Simulation summary

crystal	space group	system	theory	remark	result
hexagonal C1 S1 Ta2	P6_3/mmc, hexagonal	-	PET-MAD-S 1.6 (machine-learned potential)	-	formation energy -0.9 eV per atom
tetragonal strontium aluminum niobate	P4/mmm, tetragonal	-2% uniaxial strain along [001]	HLE17	-	calculated minimum direct band gap 1.260 eV
monoclinic C7H5P	Pc, monoclinic	on the lattice of C7H5As	optB88-vdW	doubtful	directional harmonic mean hole mass ⟨1/m_h*⟩⁻¹ 3.914 m₀
orthorhombic tantalum cobalt selenide TaCoSe5	Cmcm, orthorhombic	-	r2SCAN+rVV10	-	cell length a 3.385 Å; unit cell dimension b 12.30 Å; lattice parameter c 14.00 Å; density 7.236 g/cm^3; nearest-neighbor distance averaged over all atoms 2.419 Å; shortest Se nearest-neighbour distance 2.345 Å
tetragonal intermetallic TaFeRh6	P4/mmm, tetragonal	-	LDA	-	net magnetization 0.4 μB per atom
WBi2	I4/mcm	-	SevenNet-l3i5 (machine-learned potential)	doubtful: it relaxed to a cell whose proportions differ from the given one's by over 8%	volume 25 Å3/atom
Ru9Al	P-6m2	-1% biaxial strain in the (11-20) plane	PET-OMat-S (machine-learned potential)	-	total energy per atom referenced to zero strain 4.985 meV/atom; mean in-plane stress σ_∥ (positive = tensile) -5.845 GPa
orthorhombic ordered CuAlSe1.75S0.25	Imm2, orthorhombic	-	Hartree-Fock	-	calculated E_g 8.8 eV